First-principles data

Within DFT (r2SCAN), LuNi6Se8 (space group Fm-3m) (fixed LuCu6Se8 cell) is found to have a density of states within about 0.4 eV of the Fermi level of 1.115 states/eV per atom.
Within MS2, Na2CrO4 (space group R-3) (+1% biaxial strain in the (0001) plane, other dimensions held) is found to have a computed band gap of 3.17 eV.
MoVTe4 (space group P-3m1) (-1% biaxial strain in the (0001) plane) was studied in r2SCAN+rVV10, where its net magnetic moment equals 0.17 μB/atom.
NbV4Co (space group F-43m) was studied in HISS, where its computed band gap equals 0.00 eV.
Au3InBi (space group P3m1) was studied in hybrid DFT (HSE06), where its computed band gap equals 0.00 eV.
GaCoF6 (space group R-3) (uniaxial strain ∥ [0001]: +0.75%) was studied in DFT-PBEsol, where its density of states within about 0.2 eV of the Fermi level equals 0.766 states/eV per atom, its spin polarisation near the Fermi level equals -100 %, its largest spin moment on one atom equals 3.111 μB, its energy relative to the unstrained cell equals 0.223 meV/atom and its uniaxial stress, positive in tension equals 0.648 GPa.
Zn3Al2S5Se (space group R3) ((0001) in-plane biaxial strain of +1%) was studied in hybrid DFT (HSE06), where its computed smallest direct gap equals 3.372 eV, its median energy of the optical transitions equals 7.643 eV, its energy relative to the unstrained cell equals 1.117 meV/atom and its mean in-plane stress, positive in tension equals 0.963 GPa.
Rb3CrH6 (space group Fm-3m) was studied in DFT-PBEsol, where its lowest optical phonon at the zone centre (negative if imaginary) equals 70.07 cm⁻¹.
Within DFT-PBEsol, WMn2AlB4 (space group Pmmm) is found to have a bulk modulus of 243 GPa.
6R-TaS2 (space group R3m) was studied in vdW-DF-cx, where its density of states within about 0.2 eV of the Fermi level equals 0.575 states/eV per atom.
Within hybrid DFT (HSE06), MoMnCu6 (space group P-6m2) (remark: not the ground state) is found to have a net magnetic moment of 0.59 μB/atom.
Within SCAN, InAl5P2As4 (space group P3m1) (remark: doubtful: it includes the strain energy of another functional's geometry) is found to have a formation energy of -0.58 eV/atom.
BaSr3Ti4O12 (space group Amm2) was studied in SG4 (remark: doubtful), where its hole mass (harmonic mean over directions) equals 1.166 m_e.
Within DFT (r2SCAN), Ba4GaTaO8 (space group Cmmm) is found to have an onset of strong absorption (10 per μm) of 4.656 eV, a reflectance at 589 nm of 12.96 %, a refractive index at 589 nm of 2.125, an extinction coefficient at 589 nm of 0.000, a refractive index at 193 nm of 2.300 and an extinction coefficient at 193 nm of 1.232.
Mg2HgZnS4 (space group I-42m) was studied in PET-OMat-S+D3(BJ) (machine-learned potential), where its formation energy equals -1.01 eV/atom.
Within DFT (r2SCAN), InGa5BN7 (space group R3m) is found to have a volume of 11.2 Å³/atom.
InAu2Al2P5 (space group C2221) was studied in DFT-PBEsol, where its volume equals 21.4 Å³/atom.
CuAl3In2Se8 (space group P-4) was studied in DFT (r2SCAN), where its formation energy equals -0.82 eV/atom.
Within DFT (r2SCAN), Pt2CuAl4 (space group I4/mmm) is found to have a volume of 14.9 Å³/atom.
ScMnAu2 (space group P4/mmm) was studied in DFT-PBEsol (remark: not the ground state), where its lowest optical phonon at the zone centre (negative if imaginary) equals 39.77 cm⁻¹.
Within DFT (r2SCAN), RuPd3Ge4 (space group Pm) ((001) in-plane biaxial strain of +2%) is found to have a density of states within about 0.2 eV of the Fermi level of 0.378 states/eV per atom, an energy relative to the unstrained cell of 7.902 meV/atom and a mean in-plane stress, positive in tension of 3.970 GPa.
Ba2Cu4Sn3Bi (space group P-4m2) (fixed Ba2Pd4Sn3Bi cell) was studied in HISS, where its density of states within about 0.2 eV of the Fermi level equals 0.413 states/eV per atom.
C18H4I4N4S4 (space group P-1) (at 2 GPa) was studied in DFT (LDA) (remark: doubtful), where its mean electron effective mass equals 1.20 m_e.
Cu2InGaS4 (space group I-42m) was studied in HSEsol, where its mean electron effective mass equals 0.16 m_e.